{"formula": "SrCuZnSi2", "sg": "I-4m2, No. 119", "xc": "r2SCAN", "states at the Fermi level per eV per atom of its element (Sr 4d)": 0.28, "states at the Fermi level per eV per atom of its element (Cu 3d)": 0.10, "states at the Fermi level per eV per atom of its element (Zn 3d)": 0.013, "states at the Fermi level per eV per atom of its element (Si 3p)": 0.31}
{"formula": "ZrNiRuGa", "sg": "F-43m, No. 216", "xc": "r2SCAN", "states at the Fermi level per eV per atom of its element (Zr 4d)": 0.49, "states at the Fermi level per eV per atom of its element (Ni 3d)": 0.77, "states at the Fermi level per eV per atom of its element (Ru 4d)": 0.57, "states at the Fermi level per eV per atom of its element (Ga 4s)": 0.020, "states at the Fermi level per eV per atom of its element (Ga 4p)": 0.29}
{"formula": "Pd12SnBi3", "sg": "P4/mmm, No. 123", "xc": "r2SCAN", "states at the Fermi level per eV per atom of its element (Pd 4d)": 0.51, "states at the Fermi level per eV per atom of its element (Sn 5s)": 0.045, "states at the Fermi level per eV per atom of its element (Sn 5p)": 0.37, "states at the Fermi level per eV per atom of its element (Bi 6s)": 0.052, "states at the Fermi level per eV per atom of its element (Bi 6p)": 1.01}
{"formula": "Ca2MgIn3", "sg": "Fmmm, No. 69", "xc": "r2SCAN", "states at the Fermi level per eV per atom of its element (Ca 3d)": 0.42, "states at the Fermi level per eV per atom of its element (In 5s)": 0.046, "states at the Fermi level per eV per atom of its element (In 5p)": 0.38}
{"formula": "CaY2Au2", "sg": "P4/mbm", "xc": "r2SCAN", "states at the Fermi level per eV per atom of its element (Ca 3d)": 0.56, "states at the Fermi level per eV per atom of its element (Y 4d)": 1.40, "states at the Fermi level per eV per atom of its element (Au 5d)": 0.059}
{"formula": "Cu6FeGeS8", "sg": "F-43m", "xc": "r2SCAN", "states at the Fermi level per eV per atom of its element (Cu 3d)": 0.53, "states at the Fermi level per eV per atom of its element (Fe 3d)": 0.25, "states at the Fermi level per eV per atom of its element (Ge 4s)": 0.005, "states at the Fermi level per eV per atom of its element (Ge 4p)": 0.023, "states at the Fermi level per eV per atom of its element (S 3p)": 0.49}
{"formula": "MnTiTe3", "sg": "R-3", "xc": "r2SCAN+rVV10", "states at the Fermi level per eV per atom of its element (Mn 3d)": 0.041, "states at the Fermi level per eV per atom of its element (Ti 3d)": 0.32, "states at the Fermi level per eV per atom of its element (Te 5s)": 0.001, "states at the Fermi level per eV per atom of its element (Te 5p)": 0.026}
{"formula": "Sr3Pd4Sn4", "sg": "C2/m, No. 12", "xc": "r2SCAN", "states at the Fermi level per eV per atom of its element (Sr 4d)": 0.36, "states at the Fermi level per eV per atom of its element (Pd 4d)": 0.24, "states at the Fermi level per eV per atom of its element (Sn 5s)": 0.032, "states at the Fermi level per eV per atom of its element (Sn 5p)": 0.62}